Simulation summary

| Formula | Symmetry | System | Functional | Remark | Total reaction energy per atom removed [eV] |
|---|---|---|---|---|---|
| fluorinated (110) surface of rutile SnO₂ bearing 9.3 F atoms per nm² | - | reaction Sn* + 4 F* + 3 HI(g) → Sn vacancy + SnFI3(g) + 3 HF(g) at a top Sn atom (originally bonded to 5 O and 1 F), 1.29 nm² surface cell | HSE06-D3(BJ)//r²SCAN+rVV10 | r2SCAN+rVV10 missed its lab check on which materials etch; sensitive to the slab's thickness | 3.36 |
| CoCl₂(101̄4) with one added CoCl₂ unit | - | reaction Co* + 2 Cl* + PEt3(g) → CoCl2(PEt3)(g) at the added Co atom (originally bonded to 4 Cl), 1.49 nm² surface cell | r²SCAN+rVV10 | not checked against measurements; another spin state is close in energy | -0.25 |
| LaF₃ in its bulk form | P-3c1 | etch reaction LaF3(s) + 3 iPrOH(g) → La(OiPr)3(g) + 3 HF(g) | rev-vdW-DF2//r²SCAN+rVV10 | only r2SCAN+rVV10 has a lab check's verdict | 5.76 |
| β-ZrF₄(100) decorated with a single ZrF₄ unit | - | reaction Zr* + 4 F* + Hacnac(g) → ZrF3(acnac)(g) + HF(g) (acnac = 4-iminopent-2-en-2-olate) at the added Zr atom (originally bonded to 6 F), 1.54 nm² surface cell | rev-vdW-DF2//r²SCAN+rVV10 | r2SCAN+rVV10 missed its lab check on which materials etch | 1.28 |
| α-AlF₃(011̄2) carrying one AlF₃ adspecies | - | reaction Al* + 3 F* + 2 N2H4(g) → AlF3(N2H4)2(g) at the added Al atom (originally bonded to 5 F), 1.92 nm² surface cell | RPBE//r²SCAN+rVV10 | not checked against measurements | -0.30 |
| HfF₄ (1̄11) | - | reaction Hf* + 4 F* + SiCl4(g) → Hf vacancy + HfF3Cl(g) + SiFCl3(g) at a top Hf atom (originally bonded to 6 F), 1.78 nm² surface cell | ωB97M-V//r²SCAN+rVV10 | r2SCAN+rVV10 missed its lab check on which materials etch | 2.61 |
| fivefold-coordinated site on GaF₃(011̄2) | - | reaction Ga* + 3 F* + 3 SiH4(g) → Ga vacancy + GaH3(g) + 3 SiH3F(g) at a top Ga atom (originally bonded to 5 F), 2.01 nm² surface cell | RPBE//r²SCAN+rVV10 | r2SCAN+rVV10 missed its lab check on which materials etch | 1.01 |
| bulk SrF2 | Fm-3m | etch reaction SrF2(s) + HNMe2(g) → SrF(NMe2)(g) + HF(g) | rev-vdW-DF2//r²SCAN+rVV10 | only r2SCAN+rVV10 has a lab check's verdict | 5.84 |